Calculated properties

We ran HSE on Ga4Ge3O12 (space group P2/m) and found that its smallest HSE06 direct gap between the first and second conduction bands near the band edge (up to 5 eV) is 1.44 eV. We ran HSE on Li$_{2}$GdScNb$_{20}$O$_{32}$ (space group P1) (carriers: electrons) (remark: without spin-orbit coupling) and found that its smallest HSE06 direct gap between the first and second conduction bands near the band edge (up to 5 eV) is 0.07 eV. When monoclinic GaAlO$_{3}$ (space group C2/m) is calculated with HSE, the smallest HSE06 direct gap between the first and second conduction bands near the band edge (up to 5 eV) is 2.37 eV. When Hf$_{3}$GeO$_{8}$ (space group P$\bar{4}$3m) (carriers: electrons) is calculated with HSE, the smallest HSE06 direct gap between the first and second conduction bands near the band edge (up to 5 eV) is 0.00 eV. We ran HSE on RbAl$_{7}$O$_{2}$N$_{6}$ (space group I$\bar{4}$m2) (carriers: electrons) and found that its smallest HSE06 direct gap between the first and second conduction bands near the band edge (up to 5 eV) is 0.08 eV. When Sr$_{2}$Al(PO$_{4}$)(OH)$_{4}$ (space group I$\bar{4}$) is calculated with HSE, the smallest HSE06 direct gap between the first and second conduction bands near the band edge (up to 5 eV) is 1.47 eV. When Ga$_{2}$AlIrO$_{6}$ (space group P2$_{1}$/m) (carriers: electrons) is calculated with HSE, the smallest HSE06 direct gap between the first and second conduction bands near the band edge (up to 5 eV) is 0.76 eV. We ran HSE on BeGeN$_{2}$ (space group Pna2$_{1}$) and found that its smallest HSE06 direct gap between the first and second conduction bands near the band edge (up to 5 eV) is 1.31 eV. We ran HSE on Ga4Al2O9 (space group C2/m) (carriers: electrons) and found that its smallest HSE06 direct gap between the first and second conduction bands near the band edge (up to 5 eV) is 0.77 eV. We ran HSE on LuYO3 (space group R-3) and found that its smallest HSE06 direct gap between the first and second conduction bands near the band edge (up to 5 eV) is 1.54 eV. When Sr2(AsO4)Cl (space group P21/c) is calculated with HSE, the smallest HSE06 direct gap between the first and second conduction bands near the band edge (up to 5 eV) is 1.33 eV. We ran HSE on zinc sulfate (ZnSO$_{4}$) (space group Pna2$_{1}$) and found that its smallest HSE06 direct gap between the first and second conduction bands near the band edge (up to 5 eV) is 1.90 eV. When Ba$_{2}$HfSnO$_{6}$ (space group Fm$\bar{3}$m) is calculated with HSE, the smallest HSE06 direct gap between the first and second conduction bands near the band edge (up to 5 eV) is 0.50 eV. We ran HSE on ZnGeO3 (space group C2/c) (carriers: electrons) and found that its smallest HSE06 direct gap between the first and second conduction bands near the band edge (up to 5 eV) is 2.28 eV. We ran HSE on YInTe$_{2}$ (space group R$\bar{3}$m) (carriers: both) and found that its smallest HSE06 direct gap between the first and second conduction bands near the band edge (up to 5 eV) is 0.47 eV, its HSE06 hole effective mass along the lightest direction is 0.12 m_e, its largest eigenvalue of the HSE06 hole effective mass tensor is 0.19 m_e, its assured hole density-of-states effective mass (HSE06) is 0.16 m_e, its N$_{v}$*K* for holes (HSE06) is 1.0 and its assured p-type complexity factor at the HSE06 level is 1.0. We ran HSE on Ba$_{4}$Ge$_{5}$Si$_{3}$O$_{20}$ (space group P1) (carriers: electrons) and found that its smallest HSE06 direct gap between the first and second conduction bands near the band edge (up to 5 eV) is 0.74 eV.